{"compound": "SrPbSn2O6", "space_group": "P4/mmm", "method": "DFT-PBE", "formation energy [eV per atom]": -1.76}
{"compound": "PbMg3Se2Te2", "space_group": "Cm", "method": "DFT-PBEsol", "calculated band gap [eV]": 1.60}
{"compound": "NbVO4", "space_group": "Cmmm", "system": "+2% biaxial strain parallel to (001)", "method": "DFT-r2SCAN", "magnetic moment [μB per atom]": 0.33}
{"compound": "Pb4C3Ge", "space_group": "P-43m", "system": "-0.75% axial strain in the [110] direction", "method": "DFT-PBE", "volume [Å³ per atom]": 22.2}